formula & symmetry & case & method & remark & ΔE_sub [eV] \\
\hline
AgInSe2 & R-3m & Cd substituting for In, 1 in 7 & HSE06 hybrid DFT & doubtful: it includes the strain energy of another functional's geometry & 0.79 \\
S2Se2SnTi & Imm2, No. 44 & In(Ti) center, 1 out of 6 & MACE-MPA-0 (machine-learned potential) & - & 2.65 \\
B2Ta3 & P4/mbm, No. 127 & Sc(Ta) center (12-fold site), 1 out of 18 & DFT (PBEsol) & - & 1.17 \\
Al6IrNi4Pt & P1, No. 1 & Hg(Al) center (site 4 of 6), 1 out of 18 & DFT-LDA & doubtful: it includes the strain energy of another functional's geometry & 1.68 \\
Cu11In9 & P2/m & Pb substituting for In (site 1 of 5), 1 in 18 & DFT (PBEsol) & doubtful & 0.80 \\
S4Se3Sn4Te & Cm, No. 8 & Bi(Sn) center (site 3 of 3), 1 out of 8 & HSE06 hybrid DFT & - & 1.11 \\
HfZrSn2Se8 & P-3m1 & I substituting for Se (site 2 of 4), 1 in 24 & PET-OMat-S+D3(BJ) (machine-learned potential) & - & -0.18 \\
CN4Ta5 & P-6m2, No. 187 & B(N) center (site 2 of 2), 1 out of 16 & PET-MAD-S 1.6 (machine-learned potential) & - & 2.23 \\